Simulation summary

Formula & Space group & Method & Result & experimental value \\
\hline
Tl4PbTe3 & I4/mcm & DFT (r2SCAN) & density 8.75 g/cm³; energy above competing phases -16 meV/atom; cohesive energy 2.65 eV/atom & density = 9.161 g/cm³ (tetragonal, calculated from measured lattice parameters, X-ray) \\
Rb$_{3}$Sn$_{2}$I$_{9}$ & P3m1 & r2SCAN+rVV10 & density 4.50 g/cm³; cohesive energy 2.60 eV/atom; states at Fermi level 0.024 per eV per atom & - \\
antifluorite K2O & Fm-3m & r2SCAN+rVV10 & density 2.48 g/cm³; energy above competing phases -214 meV/atom; cohesive energy 2.78 eV/atom & density = 2.32 g/cm³ (CaF2 type), cohesive energy = 189.2 kcal/mol, or 2.735 eV per atom (atomization energy per formula unit) \\
BaNd$_{2}$ZnS$_{5}$ & I4/mcm & DFT-PBE & density 5.05 g/cm³; energy above competing phases 26 meV/atom & - \\
Cs$_{2}$PtP$_{2}$ & Cmcm & DFT-PBE & density 5.22 g/cm³; energy above competing phases 258 meV/atom; cohesive energy 3.09 eV/atom; states at Fermi level 0.88 per eV per atom & - \\
Na$_{4}$SiO$_{4}$ & C2/c & DFT (r2SCAN) & density 2.65 g/cm³; energy above competing phases 9 meV/atom; cohesive energy 4.53 eV/atom & Na4SiO4 (P-1): density = 2.5 g/cm³ \\
Tl$_{2}$MnSe$_{4}$ & I-4 & DFT (r2SCAN) & density 6.32 g/cm³; cohesive energy 2.94 eV/atom & - \\
Fe$_{2}$VBr$_{6}$ & C2/m & r2SCAN+rVV10 & density 4.71 g/cm³; cohesive energy 3.52 eV/atom & - \\
Re$_{3}$B & Cmcm & DFT (r2SCAN) & density 19.20 g/cm³; cohesive energy 7.43 eV/atom; states at Fermi level 0.54 per eV per atom & density = 19.4 g/cm³ \\
CsFeHfTe$_{4}$ & Cm & DFT (r2SCAN) & density 5.53 g/cm³; energy above competing phases 80 meV/atom; cohesive energy 3.71 eV/atom & - \\
CdTa$_{2}$O$_{6}$ & P2$_{1}$/c & DFT-PBE & density 8.16 g/cm³; energy above competing phases 30 meV/atom; cohesive energy 6.43 eV/atom & - \\
rock-salt LiF & - & DFT-PBEsol & density 2.68 g/cm³ & density = 2.6 g/cm³ (rock-salt) \\
Y$_{2}$NiGe$_{2}$ & Immm & DFT-PBEsol & density 6.57 g/cm³; states at Fermi level 0.92 per eV per atom & - \\
Ti3CoOsCu & P3m1 & DFT (r2SCAN) & density 8.93 g/cm³; energy above competing phases 42 meV/atom; cohesive energy 5.54 eV/atom; states at Fermi level 0.71 per eV per atom & - \\
Fe$_{4}$Co$_{5}$Ge$_{3}$ & I-4m2 & DFT (r2SCAN) & density 8.85 g/cm³; energy above competing phases 5 meV/atom; cohesive energy 4.67 eV/atom; states at Fermi level 0.22 per eV per atom & - \\
Ba$_{2}$Rh$_{9}$In$_{7}$ & P6/mmm & DFT (r2SCAN) & density 8.96 g/cm³; energy above competing phases 30 meV/atom; cohesive energy 4.30 eV/atom; states at Fermi level 0.49 per eV per atom & - \\
Mg2FeTcO6 & R3 & r2SCAN+U & density 4.81 g/cm³; states at Fermi level 0.354 per eV per atom & - \\
Sr$_{4}$Bi$_{2}$O & I4/mmm & DFT (r2SCAN) & density 5.88 g/cm³; energy above competing phases -78 meV/atom; cohesive energy 3.80 eV/atom & - \\
jacutingaite-type HgPd$_{2}$Se$_{3}$ & - & DFT (r2SCAN) & density 8.50 g/cm³; energy above competing phases -25 meV/atom; cohesive energy 3.08 eV/atom; states at Fermi level 0.14 per eV per atom & - \\
Rb3Cu8S6 & C2/m & DFT-PBE & density 4.71 g/cm³; energy above competing phases 53 meV/atom; cohesive energy 3.37 eV/atom; states at Fermi level 0.361 per eV per atom & - \\
La$_{2}$AgO$_{4}$ & I4/mmm & DFT (r2SCAN) & density 6.97 g/cm³; energy above competing phases 254 meV/atom; cohesive energy 5.64 eV/atom; states at Fermi level 0.13 per eV per atom & - \\
Rb$_{2}$MnBr$_{4}$ & I4/mmm & r2SCAN+U & density 3.70 g/cm³; energy above competing phases 6 meV/atom & - \\
B2 IrAl & Pm-3m & DFT-PBE & density 13.27 g/cm³; energy above competing phases -294 meV/atom; cohesive energy 6.31 eV/atom; states at Fermi level 0.21 per eV per atom & density = 13.709 g/cm³ (X-ray) \\
Mg$_{2}$Cu & Fddd & DFT-PBE & density 3.41 g/cm³; energy above competing phases -35 meV/atom; cohesive energy 2.29 eV/atom; states at Fermi level 0.29 per eV per atom & - \\